Task: estimate the PBEsol on HSE06 geometries result for a defect pair of N replacing O and the Ga vacancy in β-gallium oxide (charge -1, spin 1/2, on the Ga site with 4 O at a mean 1.84 Å and the O site with 3 Ga at a mean 1.87 Å, about C1 symmetry, nucleus: Ga with 5 O at 1.89 to 2.05 Å, 3.69 Å from the atom with the most spin) (remark: this charge is never the stable one; the isotropic part lacks core polarization).
Answer: isotropic hf interaction constant a of ⁶⁹Ga 31.7 MHz and b(⁶⁹Ga) (axial hf term, A∥ = a + 2b) 2.64 MHz

Task: estimate the DFT-HSE06 result for an oxygen–zinc divacancy in InGaZnO4 (IGZO) (P2/m) (Ga and Zn ordered in rows, charge +1, spin 1/2, on the O site with 2 Ga and 2 Zn at a mean 1.99 Å, about C1 symmetry, nucleus: Ga with 4 O at 1.84 to 1.96 Å, 3.84 Å from the atom with the most spin) (remark: the isotropic part lacks core polarization).
Answer: isotropic hf interaction constant a of ⁶⁹Ga -8.99 MHz and b(⁶⁹Ga) (axial hf term, A∥ = a + 2b) 0.23 MHz

Q: What does PBEsol on HSE06 geometries give for Mg replacing Ga in GaN (gallium nitride) (charge 0, spin 1/2, about C1 symmetry, nucleus: Ga with 4 N at 1.90 to 1.96 Å, 1.9 Å from the atom with the most spin, mean of 2 alike) (remark: may not be the lowest state of this charge; the cell is far too small for this state; not a gapped ground state in this method; the isotropic part lacks core polarization)?
A: The isotropic hf interaction constant a of ⁶⁹Ga is -16.0 MHz and the b(⁶⁹Ga) (axial hf term, A∥ = a + 2b) is -0.64 MHz.